Computed values

Formula; System; Method; Remark; ⁷¹Ga quadrupolar coupling constant C_Q [MHz]; Asymmetry parameter of the nuclear quadrupole interaction
glassy InGaZnO4; "Ga atom (neighbours O at 1.84, 1.86, 1.88 and 1.88 Å; nearest metal In at 2.93 Å; 2.84 Å from the defect) at interstitial H (charge +1; as a hydroxyl; nearest metals Ga at 2.5 Å, Zn at 2.5 Å, Zn at 2.7 Å, Ga at 2.7 Å and Ga at 2.8 Å)"; LAK on r2SCAN geometries; "such values missed their lab check; a learned potential made the glass; includes a lasting rearrangement of the glass"; 18.7; 0.46
glassy Ga2O3; "Ga atom (bonded to 4 O; 3.47 Å from the defect) at an O vacancy (charge +2; the missing O was bonded to 2 Ga; nearest metals Ga at 2.4 Å, Ga at 2.7 Å, Ga at 3.0 Å, Ga at 3.3 Å and Ga at 3.5 Å)"; r2SCAN; "such values missed their lab check; a learned potential made the glass"; -12.7; 0.51